crystal  symmetry  case  method  remark  result
LaScSe2  R3m  on the lattice of YScSe2  DFT (r2SCAN)  doubtful  basal-plane Drude plasma energy ħω_p 2.622 eV; intraband plasma frequency ω_p (E ∥ c) 1.903 eV
HfRhPtSi  I-4m2, #119  -  DFT (r2SCAN)  doubtful  basal-plane Drude plasma energy ħω_p 3.791 eV; intraband plasma frequency ω_p (E ∥ c) 4.782 eV; basal-plane resistivity scaling figure of merit (ρ_0λ) 13.68 10⁻¹⁶ Ω m²